First-principles data

When Ta on Hf's site next to interstitial H in HfZrO4 (Pc) (net spin 1 μB at charge +1 and 0 μB at charge 0, in a metastable form at charge +1) is calculated with r²SCAN (remark: one charge is never the lowest (negative U); such energies were too low in their lab check), the vertical excitation energy from the defect level to the CBM, initial charge state 0 is 4.36 eV.
When the N-vacancy pair (N_O–V_Ga) in monoclinic Ga2O3 (mean bond lengths 1.84 Å to the 4 O neighbours of the Ga site and 1.87 Å to the 3 Ga neighbours of the O site, net magnetization 1 μB at charge -1 and 0 μB at charge -2, metastable configuration of charge -2) is calculated with r²SCAN (remark: one charge is never the lowest (negative U); a lower electronic state was found; such energies were too low in their lab check), the vertical excitation energy from the defect level to the CBM, initial charge state -2 is 1.66 eV.
When the Ta-H pair (Ta_Hf–H_i) in monoclinic HfO2 (spin magnetic moments of 0 and 1 μB in charge states +2 and +1, respectively, metastable in charge state +1) is calculated with r²SCAN (remark: one charge is never the lowest (negative U); the pair isn't bound at some charges; such energies were too low in their lab check), the vertical excitation energy from the defect level to the CBM, initial charge state +1 is 1.79 eV.